r2SCAN run on scandium iridium silicide (ScIr₂Si₂) [I4/mmm] finished: formation energy = -1.06 eV per atom
HSE06 run on BiZnO3 [R3] finished: formation energy = -1.09 eV per atom
r2SCAN run on sodium gadolinium osmium silicide (NaGd₂Os₅Si₅) [P4/nmm] finished: formation energy = -0.49 eV per atom
r²SCAN+D4 run on niobium sulfide (Nb₂S) [C2/m] finished: formation energy = -0.80 eV per atom
r²SCAN+rVV10 run on Be2GeSiAs4 [Pc] finished: formation energy = -0.26 eV per atom
r2SCAN run on rhenium carbide (Re₃C₂) [R-3m] finished: formation energy = 0.05 eV per atom
r2SCAN run on strontium bismuth oxide (Sr₅Bi₃O₁₂) [P-1] finished: formation energy = -2.15 eV per atom
r²SCAN+rVV10 run on indium tin niobium sulfide (InSnNb₂S₄) [Pmm2] finished: formation energy = -1.04 eV per atom